[r2SCAN+rVV10] Nb3Al2C(100)/CdP2(010) stack: shortest interatomic distance across the interface = 2.36 Å, dipole-induced potential shift at the interface = 0.448 eV
[r2SCAN+rVV10] Pd(100)/TmNiSb(100) stack: shortest interatomic distance across the interface = 2.44 Å, dipole-induced potential shift at the interface = 1.48 eV
[r2SCAN+rVV10] FeCo(110)/Ba2MgWO6(110) stack: shortest interatomic distance across the interface = 1.87 Å, dipole-induced potential shift at the interface = 1.61 eV
[r2SCAN+rVV10] Pm-3m VRh3(110) on R-3m AgScO2(01-12): shortest interatomic distance across the interface = 1.78 Å, dipole-induced potential shift at the interface = 0.653 eV
[r2SCAN+rVV10] Im-3m Nb(100) on P-4m2 CdZnTe2(100) [zincblende (110)], fit 3: shortest interatomic distance across the interface = 2.71 Å, dipole-induced potential shift at the interface = -0.554 eV
[r2SCAN+rVV10] CuAl(11-2)/BeSe(110) stack: shortest interatomic distance across the interface = 2.33 Å, dipole-induced potential shift at the interface = -0.202 eV
[r2SCAN+rVV10] LiGa(100)/Cu2CdSiTe4(001) stack: shortest interatomic distance across the interface = 2.47 Å, dipole-induced potential shift at the interface = -0.412 eV
[r2SCAN+rVV10] Pnma Ni2Si(001) on Pnma Sr2Ge(100): shortest interatomic distance across the interface = 2.42 Å, dipole-induced potential shift at the interface = 2.69 eV
[r2SCAN+rVV10] PtSb(10-10)/Ta2O5(110) stack: shortest interatomic distance across the interface = 2.13 Å, dipole-induced potential shift at the interface = -0.0979 eV
[r2SCAN+rVV10] Sr(0001)/SrAgP(0001) stack: shortest interatomic distance across the interface = 3.11 Å, dipole-induced potential shift at the interface = -1.52 eV
[r2SCAN+rVV10] ScB2(10-11)/AlInP2(100) [zincblende (110)] stack, lattice match 2: shortest interatomic distance across the interface = 1.96 Å, dipole-induced potential shift at the interface = -0.750 eV
[r2SCAN+rVV10] MnGa(110)/CaO(100) stack: shortest interatomic distance across the interface = 2.92 Å, dipole-induced potential shift at the interface = 1.50 eV
[r2SCAN+rVV10] Al(100)/FeP2(101) stack: shortest interatomic distance across the interface = 2.36 Å, dipole-induced potential shift at the interface = -0.231 eV
[r2SCAN+rVV10] Ta2AlC(0001)/Ba2CaWO6(101) stack: shortest interatomic distance across the interface = 1.81 Å, dipole-induced potential shift at the interface = 4.14 eV
[r2SCAN+rVV10] bcc W(110)/CaCN2(01-12) stack: shortest interatomic distance across the interface = 2.24 Å, dipole-induced potential shift at the interface = 2.62 eV
[r2SCAN+rVV10] Ti2AlC(0001)/cubic HfO2(111) stack: shortest interatomic distance across the interface = 2.08 Å, dipole-induced potential shift at the interface = 1.25 eV
[r2SCAN+rVV10] V3B2(100)/NdOBr(001) stack: shortest interatomic distance across the interface = 2.69 Å, dipole-induced potential shift at the interface = 0.428 eV
[r2SCAN+rVV10] HgI2(001)/Si(100) stack: shortest interatomic distance across the interface = 2.44 Å, dipole-induced potential shift at the interface = 0.176 eV
[r2SCAN+rVV10] Mg(0001)/RbI(100) stack, lattice match 2: shortest interatomic distance across the interface = 3.31 Å, dipole-induced potential shift at the interface = 0.689 eV
[r2SCAN+rVV10] LaSe(100)/Ba2PbO4(001) stack: shortest interatomic distance across the interface = 2.09 Å, dipole-induced potential shift at the interface = 0.185 eV
[r2SCAN+rVV10] NbAs(103)/NdAlO3(11-20) stack: shortest interatomic distance across the interface = 2.07 Å, dipole-induced potential shift at the interface = 0.693 eV
[r2SCAN+rVV10] Pm-3m YPd3(111) on R-3m RbErO2(0001): shortest interatomic distance across the interface = 3.60 Å, dipole-induced potential shift at the interface = 2.67 eV
[r2SCAN+rVV10] Ba3SnO(110)/Ca3GeO(121) stack: shortest interatomic distance across the interface = 2.29 Å, dipole-induced potential shift at the interface = -0.151 eV
[r2SCAN+rVV10] P63/mmc CuS(0001) on P-6m2 GaSe(0001): shortest interatomic distance across the interface = 2.48 Å